## CHf$_{2}$ (R$\bar{3}$m)
r²SCAN results
energy of formation: -0.74 eV per atom

## B$_{4}$BeH$_{2}$O$_{8}$ (P2$_{1}$)
r²SCAN results
density: 2.92 g/cm³
energy above competing phases: 35 meV/atom
cohesive energy: 6.03 eV/atom

## CrCuMgTe$_{3}$ (C2/m)
r2SCAN+rVV10 results
remark: the magnetic order is undecided
largest atomic moment: 3.21 μB
magnetisation: 0.00 T
lead of parallel spins over the best other order: 0.0 meV per magnetic atom

## Fe$_{6}$Ga$_{5}$Nb (Cmmm)
BEEF-vdW results
net moment: 0.00 μB per atom

## Ba$_{2}$O$_{18}$ReSr$_{4}$Tc$_{5}$ (I4/mmm)
HSE results
net moment: 0.00 μB per atom

## BeCaMnP$_{2}$ (P4/nmm)
r²SCAN results
volume: 17.1 Å³ per atom

## AlC$_{2}$Cr$_{4}$Li (Pmma)
r²SCAN results
energy of formation: 0.03 eV per atom

## Pd$_{7}$RhSe$_{8}$ (P$\bar{4}$)
r²SCAN results
density: 7.67 g/cm³
energy above competing phases: 51 meV/atom
cohesive energy: 3.75 eV/atom
states at Fermi level: 0.06 per eV per atom

## Co$_{5}$Ga$_{2}$HfMoZn (C2/m), double counting: fixed, bands: pbesol, kelvin: 600
PBEsol+DMFT at 600 K with a fixed double counting results
magnetic ions' share of the states at the poorer edge of the gap by DMFT, taken as 0 if there is no gap or a wide band sets it: 0.00 %

## MnHfN2 (P2/c)
r²SCAN results
energy of formation: -1.29 eV per atom

## Mn2PdGa8 (P4/mmm)
r²SCAN results
net moment: 0.02 μB per atom

## F$_{5}$IrTi (Cmmm)
r2SCAN+U+rVV10 results
net moment: 0.00 μB per atom

## Fe$_{6}$GaSn$_{2}$Ta$_{3}$ (Immm)
r²SCAN results
density: 11.52 g/cm³
energy above competing phases: 69 meV/atom
cohesive energy: 5.16 eV/atom
states at Fermi level: 0.45 per eV per atom

## BBa$_{2}$Be$_{2}$C$_{6}$KO$_{18}$ (I$\bar{4}$2d)
HSE results
energy of formation: -2.04 eV per atom

## Gd$_{3}$Hf$_{3}$O$_{11}$Y (P1)
r²SCAN results
bulk modulus: 152 GPa

## Mn2Ti3N5 (Immm)
r²SCAN results
energy of formation: -1.39 eV per atom